Formula; Space group; Case; Theory; Remark; Result
ilmenite-type MgSnO3; R-3; Mg vacancy; HSE06; further charges may be stable; "(+4/+2) charge transition level above the VBM 0.33 eV; (+4/+2) charge transition level below the CBM 4.18 eV; (+2/0) charge transition level above the VBM 0.96 eV; (+2/0) charge transition level below the CBM 3.55 eV; (0/−1) charge transition level above the VBM 1.48 eV; (0/−1) charge transition level below the CBM 3.03 eV"
Zn2SnO4(001) [spinel (100)] deposited on MoO3(100); -; -; r2SCAN+rVV10; -; work of separation W_sep 0.32 J m-2